Simulation summary

Q: What does PBEsol on r²SCAN geometries give for Bi migration by the vacancy mechanism in ZrSi2 (Cmcm) (on Si's site, paired with a vacancy of Si, axes c < a < b) (remark: not checked against measurements; activation energies built on it missed their lab check)?
A: The energy barrier for migration parallel to [100] is 1.00 eV, the upper bound on Em for in-plane migration in (010) is 1.01 eV, the Em (3D), upper bound is 2.68 eV and the maximum saddle-point energy of the dopant-moving jumps, with the lowest dopant–vacancy pair as zero is 0.40 eV.

Task: estimate the HSE06-D3(BJ)//r²SCAN+rVV10 result for the etch step *GaF + HF(g) → *GaF-F + H (on 1 O), where F is shared with Ga (HF splitting its H-F bond; once the site has reacted with 1 HF) on pristine (010) facet of β-phase Ga₂O₃ (1.37 nm² surface cell) (remark: the molecule first splits at other atoms; the saddle covers only a later part of the step; the surface is metastable, as it has a lower form).
Answer: computed E_gap (thin slab, incl. surface states, TS) 3.04 eV

Task: estimate the r²SCAN+rVV10 result for an I atom (bonded to Hf, and to 2 Hf of the surface) of intact adsorbed HfI4 on bare (1̄11) surface of monoclinic HfO₂ (adsorption density 0.76 nm⁻²).
Answer: bonded I–Hf distance 3.01 Å, min. I-Hf bond length (to surface) 3.22 Å, maximum I–Hf bond distance to the substrate 3.33 Å and height along the surface normal, measured from the adsorbate-free slab's topmost heavy atom 1.5 Å

Q: What does r²SCAN-D4//rev-vdW-DF2 give for solid Mn(C11H25NPTe)2 (C11H25NPTe has SMILES CC(C)[N-]P(=[Te])(C(C)(C)C)C(C)(C)C) (molecular crystal, space group P21/c, 4 formula units per primitive cell) (remark: the same calculation in rev-vdW-DF2 missed its lab check on differences between like compounds; the crystal's bond lengths may be wrong, to judge by measurements)?
A: The energy of sublimation in the static-lattice approximation is 131.9 kJ/mol, the estimated sublimation enthalpy ΔH_sub at 298 K (static ΔE_sub − 2RT) is 126.9 kJ/mol and the dispersion component (D4) of the static energy of sublimation is 98.0 kJ/mol.

Task: estimate the HSE result for O interstitial in amorphous Ga-Zn-O (Ga:Zn = 1:1) (mean over 3 sites with 2 Ga + 2 Zn around the defect's anion) (remark: a learned potential made the glass; not checked against measurements; a lower hop is often missed).
Answer: lowest single-hop barrier (charge -2, the spare oxide ion moves on) 0.93 eV

Task: estimate the ωB97M-V//ωB97X-D3(BJ) result for the gas-phase dissociation Hf(iPr)(NMe2)3⁺ → Hf(iPr)(NMe2)2 + NMe2⁺ (rearranged) (remark: not checked against measurements).
Answer: fragmentation energy at 0 K 3.12 eV

Q: What does RPBE on r²SCAN geometries give for a Sn_Ni center in Ni₂Al₃ (P3̄m1, No. 164) (element-rich limits at μi = μi(pure element) or where a vacancy formation energy reaches zero, other compounds neglected) (remark: not checked against measurements)?
A: The heat of solution of bulk tin at the Ni-rich limit is 2.97 eV and the heat of solution of bulk tin at the Al-rich limit is 1.48 eV.

Task: estimate the HSE06 on r²SCAN+rVV10 geometries result for wurtzite BeO with 16.7% Zn on the cation sublattice (zero stress, one Be₄₀Zn₈O₄₈ SQS supercell, best unconstrained minimum-energy path found for switching 48 f.u.) (remark: not checked against measurements).
Answer: switching barrier Eb 53.2 meV per formula unit